PBEsol predicts that the magnesium zinc silicide MgZnSi (No. 59) (m/n superlattice, m = 2, n = 2) has a DOS near EF (about ±0.4 eV) of 0.202 states/eV per atom, an isotropic shear modulus μ (Hill approximation) of 33.23 GPa, a Young's modulus (Voigt–Reuss–Hill average) of 85.33 GPa, a Poisson's ratio νH in the Hill approximation of 0.284, a longitudinal wave velocity of the polycrystalline aggregate of 5.614 km s⁻¹ and a speed of sound (shear waves, polycrystal) of 3.083 km s⁻¹.
PBEsol gives the Pd-Pt-Co-Ni compound Pd₂Pt₂CoNi (No. 99) (m/n superlattice, m = 1, n = 1) a DOS near EF (about ±0.4 eV) of 1.231 states/eV per atom, a spin polarization near EF of -45.48 % and a maximum site-projected spin moment of 2.063 Bohr magnetons.
LDA predicts that the Sc-Hf-In compound Sc₂HfIn (No. 123) has a DOS near EF (about ±0.4 eV) of 1.017 states/eV per atom.
PBEsol predicts that Sc₄Te₂SeS (No. 160) (m/n superlattice, m = 2, n = 2) has a DOS near EF (about ±0.4 eV) of 0.395 states/eV per atom.